Simulation summary

AlCo8NbTa2 (P3m1) was studied in GGA-PBE, where its E_f equals -0.23 eV/atom.

Within SevenNet-0 (machine-learned potential), Hf3SnO8 (Amm2) is found to have an E_f of -3.03 eV/atom.

Within GGA-PBE, RuTiCa2O6 (I4/m) is found to have an E_f of -2.48 eV/atom.

Within MACE-MPA-0 (machine-learned potential), TiZr3O8 (I4/mmm) is found to have an E_f of -3.29 eV/atom.

In2GaNSb2 (P3m1) was studied in GGA-PBE, where its E_f equals 0.18 eV/atom.

Within PBE+D2, corundum-type vanadium(III) oxide (R-3c) (remark: doubtful: it includes the strain energy of another functional's geometry) is found to have an E_f of -2.35 eV/atom. Measurements on it find a formation enthalpy of -1213 kJ/mol (298 K).

AlGaAsSb (R3m) was studied in GGA-PBEsol, where its E_f equals -0.23 eV/atom.

Within optB88-vdW, Pt5SSe6Te3 (P3m1) (remark: doubtful: it includes the strain energy of another functional's geometry) is found to have an E_f of -0.30 eV/atom.